DFT results

When a substitutional Sn impurity neighboring a Li interstitial defect in Ge-I (at the measured lattice, charge +1, atom: Sn with 4 Ge at 2.57 to 2.63 Å and 1 Li at 2.89 Å, part of the defect) is calculated with HSE06 ΔSCF on r²SCAN geometries (remark: such values missed their lab check, which had only other elements; one k-point can split like atoms by about 0.3 eV), the Sn 3d core-level shift with respect to Sn_Ge in the 0 charge state is 0.30 eV.